Computed values

Q: What does r²SCAN give for MgScInS4 (#74)?
A: The number of electrons in occupied 3d states per Sc atom is 1.5, the number of electrons in occupied 5s states per In atom is 0.9, the normalized first moment of the occupied In 5s projected density of states about the VBM is -6.43 eV, the number of electrons in occupied 5p states per In atom is 1.5, the number of electrons in occupied 3p states per S atom is 5.0 and the normalized first moment of the occupied S 3p projected density of states about the VBM is -1.94 eV.

Q: What does r²SCAN give for MgRh2 (#194)?
A: The DOS at the Fermi level is 0.65 per eV per atom.

Task: estimate the r²SCAN result for Y4Ni2C5 (#25).
Answer: modulus of rigidity 91.1 GPa, E 224 GPa, transverse contraction ratio 0.23, crystallographic density D_x 5.67 g/cc, inverse volume compressibility 138 GPa and universal anisotropy index A^U 0.11

Task: estimate the r²SCAN result for LaNiAgGa2 (#129).
Answer: plasma frequency ω_p 4.37 eV, root mean square (RMS) electron velocity on the Fermi surface 4.81 ×10⁵ m/s, resistivity–mean free path product (ρλ) 13.1 ×10⁻¹⁶ Ω m², lowest plasma frequency ω_p 2.77 eV, maximum Drude plasma frequency 4.98 eV and ρλ product along the best axis 10.1 ×10⁻¹⁶ Ω m²

Q: What does r²SCAN give for Ce2(CN2)NCl (#65)?
A: The m_e* is 5.50 m₀.

Task: estimate the r²SCAN result for Ti2Nb3Si4 (#14).
Answer: plasma frequency ω_p 2.87 eV, root mean square (RMS) electron velocity on the Fermi surface 3.68 ×10⁵ m/s, resistivity–mean free path product (ρλ) 23.2 ×10⁻¹⁶ Ω m², lowest plasma frequency ω_p 2.70 eV, maximum Drude plasma frequency 3.05 eV and ρλ product along the best axis 20.6 ×10⁻¹⁶ Ω m²

Task: estimate the r²SCAN+rVV10 result for Rb2PdP2 (#63).
Answer: V_zz(P) 4.28 ×10²¹ V/m² and quadrupole asymmetry parameter for phosphorus 0.24

Task: estimate the HSE06 result for AgCuPdO4 (Imma).
Answer: theoretical band gap in one spin channel 2.09 eV

Task: estimate the r²SCAN result for MgTi2MnRh2Al2 (#115).
Answer: E_form -0.63 eV/atom

Task: estimate the r²SCAN+rVV10 result for HgGeS3 (#2).
Answer: energy above the ground-state hull 15 meV atom⁻¹, E_coh per atom 3.13 eV/atom, crystallographic density D_x 5.16 g/cc and formation enthalpy with spin-orbit coupling -0.324 eV/atom

Q: What does r²SCAN+U+rVV10 shifted to the HSE06 gap give for Na2MnSnCl6 (#146)?
A: The direct-transition absorption onset at α = 1 × 10⁴ cm⁻¹ is 4.33 eV, the theoretical absorption edge offset above E_g is 0.11 eV, the direct-transition absorption onset at α = 10 × 10⁴ cm⁻¹ is 4.40 eV, the α at 589 nm (direct transitions only) is 0.00 per μm and the ideal solar cell efficiency for a 0.5 μm thick absorber with direct absorption only is 0.0 %.

Q: What does r²SCAN+rVV10 give for Sr2Pd4SnBi3 (P-4m2)?
A: The Sr-4d N(E_F) per eV per Sr atom is 0.41, the Pd-4d N(E_F) per eV per Pd atom is 0.32, the Sn-5s N(E_F) per eV per Sn atom is 0.11, the Sn-5p N(E_F) per eV per Sn atom is 0.53, the Bi-6s N(E_F) per eV per Bi atom is 0.054 and the Bi-6p N(E_F) per eV per Bi atom is 0.56.